DFT results

At the r²SCAN+SOC level, Re substituting for W in WRh3 in P63/mmc (25% Re) shows an electronic density of states near the Fermi level (within about 0.4 eV) of 0.759 states/eV per atom.
According to r²SCAN+SOC, tetragonal WPt6Au in P4/mmm has an electronic density of states near the Fermi level (within about 0.4 eV) of 0.689 states/eV per atom.
According to HISS, orthorhombic Y5AgZn2 in Fmmm has an electronic density of states near the Fermi level (within about 0.4 eV) of 0.785 states/eV per atom.
At the HSE06 level, tetragonal Ca5LaAg4Ga2 in P4/mmm (dopant pair: middle) shows an electronic density of states near the Fermi level (within about 0.4 eV) of 0.566 states/eV per atom.